First-principles data

hydroxylated m-HfO2(-111) slab with 2.3 singly coordinated and 2.3 bridge-bonded OH groups per nm² of surface, O atom (in C8H19HfO3; bonded to C and Hf, and to Hf of the surface) of the adsorbed product of the step O-Hf(OtBu)3* + H2O → O-Hf(OH)(OtBu)2* + tBuOH (earlier: Hf(OtBu)4 binds at O-H and loses OtBu as tBuOH), surface coverage 0.76 nm⁻²; PBEsol ΔSCF on r²SCAN+rVV10 geometries (remark: its lab check passed, but had no case like this; the product may have lower forms); O 1s binding energy (referenced to the vacuum level of the adsorbate-free surface, calibrated to one measured line) 536.80 eV; ΔE_B(O 1s) relative to the substrate line 1.45 eV